First-principles data

Task: estimate the PBEsol result for Mg incorporated on the Al sublattice (next to 2 P and 2 Sb) in Al3PAsSb (space group C222_1) (substituted fraction x = 1/12).
Answer: energy of substitution 0.71 eV

Q: What does r²SCAN give for Ba incorporated on the Sr sublattice in Al3GaPt4Sr2 (space group C222) (substituted fraction x = 1/6)?
A: The mean density of states in a window of roughly ±0.4 eV centred on E_F is 0.451 states/eV per atom.

Task: estimate the HSE06 result for a neutral Sr vacancy (site 1 of 4) in Zr4Sr4O11 (space group P1) (supercell of 38 atoms).
Answer: average nearest-neighbor outward relaxation at the defect site 0.205 Å and maximum host-atom displacement Δr_max 0.333 Å

Task: estimate the r2SCAN+D3(BJ)-ATM result for N incorporated on the O sublattice (next to 1 Bi) in BiBa2KO5 (space group Immm) (substituted fraction x = 1/20).
Answer: energy of substitution 4.85 eV

Q: What does MACE-MPA-0 (machine-learned potential) give for Fe incorporated on the Cu sublattice (site 2 of 2) in enargite-type copper selenophosphate (substituted fraction x = 1/12)?
A: The energy of substitution is 0.52 eV.

Task: estimate the HSEsol result for Pd2PtTe4Se2 (space group Cm) (remark: doubtful: the average over energy may be far from the value at the Fermi level itself, and can even change the other way).
Answer: mean density of states in a window of roughly ±0.4 eV centred on E_F 0.279 states/eV per atom

Q: What does r²SCAN give for the (001) face of Hf2Cr2C3 (space group C2/m) (4.8 Å thin film) (remark: doubtful)?
A: The surface energy per unit area is 2.12 J/m².

Q: What does PBEsol give for Cu3BiS4 (space group Pmn21)?
A: The E_f is -0.25 eV per atom.